TaInO3 (C2/m, #12) by r2SCAN → atomic volume 17.0 Å^3/atom
TaNbAl6 (P4/mmm), (113) surface by r2SCAN → surface energy per unit area 2.03 J/m2
ScLaS3 (Pnma, #62) by HSE06 → atomic volume 22.7 Å^3/atom
AuGeTe (Pmn21) by r2SCAN+rVV10 → mass per unit volume 8.60 g cm⁻³, energy relative to competing phases 38 meV per atom, cohesive energy (E_coh) 3.48 eV/atom, D(E_F) 0.31 per eV per atom